Compound & Space group & Case & Method & Remark & First plasmon energy E$_{p}$ (best-conducting or mean polarisation) [eV] \\
\hline
Li$_{4}$Bi$_{3}$ & Immm & wavelength: 633, thickness: 10 & r2SCAN, for the best-conducting or the mean polarisation & - & 3.64 \\
LaNiO$_{3}$ & R$\bar{3}$c & wavelength: 555, thickness: 200 & PBEsol, for the best-conducting or the mean polarisation & above a zero of ε1 at 2.38 eV that is too damped to count & 12.64 \\
ScCu3Ga2 & P-3m1 & - & r2SCAN, for the best-conducting or the mean polarisation & above a zero of ε1 at 2.81 eV that is too damped to count & 14.08 \\
Mg$_{4}$Cu$_{4}$Sn$_{3}$Ge & P$\bar{4}$3m & - & r2SCAN, for the best-conducting or the mean polarisation & - & 2.07 \\
SrCa2LaIr & Cmcm & - & r2SCAN, for the best-conducting or the mean polarisation & above a zero of ε1 at 3.11 eV that is too damped to count & 8.93 \\
B1 YTe & - & wavelength: 633, thickness: 10 & PBEsol, for the best-conducting or the mean polarisation & above a zero of ε1 at 2.12 eV that is too damped to count & 13.13 \\
Ba$_{2}$Pd & R$\bar{3}$m & - & r2SCAN, for the best-conducting or the mean polarisation & above a zero of ε1 at 2.71 eV that is too damped to count & 5.78 \\
K$_{2}$Cu$_{3}$Se$_{3}$ & P4/nmm & - & r2SCAN+rVV10, for the best-conducting or the mean polarisation & - & 1.20 \\
Na$_{5}$Cd$_{12}$In$_{12}$ & P$\bar{6}$m2 & - & r2SCAN, for the best-conducting or the mean polarisation & - & 9.09 \\
Sc$_{2}$C$_{3}$ & I$\bar{4}$3d & - & r2SCAN, for the best-conducting or the mean polarisation & above a zero of ε1 at 1.22 eV that is too damped to count & 12.19 \\
A15 Mo$_{3}$Pt & Pm$\bar{3}$n & - & r2SCAN, for the best-conducting or the mean polarisation & above a zero of ε1 at 1.53 eV that is too damped to count & 11.12 \\
Pb$_{3}$BiTe$_{2}$ & I4/mmm & - & r2SCAN+rVV10, for the best-conducting or the mean polarisation & above a zero of ε1 at 0.84 eV that is too damped to count & 5.75 \\
LiPd$_{2}$Al$_{4}$ & R3m & - & r2SCAN, for the best-conducting or the mean polarisation & - & 16.17 \\
Au$_{6}$Ge$_{5}$S$_{9}$ & P222$_{1}$ & wavelength: 555, thickness: 200 & r2SCAN+rVV10, for the best-conducting or the mean polarisation & above a zero of ε1 at 1.36 eV that is too damped to count & 16.59 \\
Ba$_{3}$AgBi$_{4}$O$_{12}$ & Im$\bar{3}$m & - & r2SCAN, for the best-conducting or the mean polarisation & - & 1.84 \\
Mg$_{4}$Pd$_{4}$GeSb$_{3}$ & P$\bar{4}$3m & - & r2SCAN+rVV10, for the best-conducting or the mean polarisation & - & 2.35 \\
Zr3Nb2 & R-3m & - & r2SCAN, for the best-conducting or the mean polarisation & above a zero of ε1 at 2.14 eV that is too damped to count & 9.93 \\
δ′-Ti$_{2}$N & - & - & r2SCAN, for the best-conducting or the mean polarisation & above a zero of ε1 at 0.51 eV that is too damped to count & 14.97 \\
Ba$_{3}$Ag$_{8}$ & P$\bar{6}$m2 & - & r2SCAN, for the best-conducting or the mean polarisation & above a zero of ε1 at 3.84 eV that is too damped to count & 7.69 \\
MgPdSn & R-3m & - & r2SCAN, for the best-conducting or the mean polarisation & above a zero of ε1 at 3.03 eV that is too damped to count & 13.42 \\
Ga$_{9}$ON$_{7}$ & P3m1 & - & r2SCAN, for the best-conducting or the mean polarisation & above a zero of ε1 at 1.19 eV that is too damped to count & 18.36 \\
Cu$_{5}$Te$_{4}$ & P3m1 & wavelength: 633, thickness: 10 & r2SCAN, for the best-conducting or the mean polarisation & above a zero of ε1 at 1.44 eV that is too damped to count & 15.34 \\
Mg$_{4}$PdAu$_{3}$ & Im$\bar{3}$m & - & r2SCAN, for the best-conducting or the mean polarisation & above a zero of ε1 at 5.23 eV that is too damped to count & 13.42 \\
Cu$_{5}$CoGa$_{2}$S$_{8}$ & I$\bar{4}$m2 & wavelength: 555, thickness: 200 & r2SCAN, for the best-conducting or the mean polarisation & above a zero of ε1 at 1.51 eV that is too damped to count & 18.90 \\